amorphous Ga-Zn oxide (Ga:Zn = 1:1), H atom (neighbours Ga at 1.73 Å (which has 3 O), Zn at 1.84 Å (3 O); nearest O at 2.63 and 2.65 Å) at an O vacancy holding one H (charge 0; as H on metal; the missing O was bonded to 2 Ga and 2 Zn; nearest metals Ga at 1.6 Å, Ga at 1.7 Å, Zn at 2.1 Å, Zn at 2.4 Å and Zn at 2.9 Å) by r2SCAN (remark: not checked against measurements; a learned potential made the glass; this form is never the stable one in HSE06) => isotropic ¹H hyperfine coupling 267 MHz, principal ¹H hyperfine value (smallest in size) 264 MHz, principal ¹H hyperfine value (middle in size) 267 MHz, principal ¹H hyperfine value (largest in size) 271 MHz
surface step Si₂H₆* + Cl* ⟶ SiH₃SiH₂* + HCl* on Mo₃Si(110) terminated by Si by RPBE//rev-vdW-DF2 (remark: an adsorbate has partly split) => activation barrier from the separately adsorbed reactants 0.55 eV